We ran HSE06 on strontium replacing calcium (site 1 of 2) in monoclinic SmCa4B3O10 (space group Cm) (1 in 8) and found that its calculated energy gap between occupied and unoccupied states is 4.540 eV, its total magnetic moment per cell is 10 μB and its highest spin magnetic moment among all atomic sites is 4.873 μB. When indium replacing silicon in orthorhombic Ag2SrSiTe4 (space group I222) (1 in 4) is calculated with HSE06, the calculated energy gap between occupied and unoccupied states is 0.000 eV. When mercury replacing lithium in rhombohedral LuLiC2O6 (space group R-3) (1 in 4) is calculated with DD-r²SCANH, the calculated energy gap between occupied and unoccupied states is 3.122 eV, the total magnetic moment per cell is 1 μB and the highest spin magnetic moment among all atomic sites is 0.517 μB. We ran TASK on bromine replacing sulfur (site 1 of 3) in triclinic TeS (space group P1) (16.7% Br) and found that its calculated energy gap between occupied and unoccupied states is 0.000 eV. When MgSnBi2 (space group I-42d) is calculated with r2SCAN, the calculated energy gap between occupied and unoccupied states is 0.000 eV. When a neutral titanium-site vacancy (11-fold site) in rhombohedral Fe3Ti2As2 (space group R3m) (28-atom cell) is calculated with r2SCAN (remark: doubtful: the moment doesn't fit the electron count, so bands are partly filled on this k-mesh), the calculated energy gap between occupied and unoccupied states is 0.000 eV. When lead replacing gallium (site 2 of 2) in orthorhombic Ga4BaO7 (space group Pmn21) (1 in 16) is calculated with r²SCANh, the calculated energy gap between occupied and unoccupied states is 1.570 eV, the total magnetic moment per cell is 1 μB and the highest spin magnetic moment among all atomic sites is 0.314 μB. We ran HSE06 on rubidium replacing barium in hexagonal AuBaSb (space group P63/mmc) (1 in 8) and found that its calculated energy gap between occupied and unoccupied states is 0.000 eV.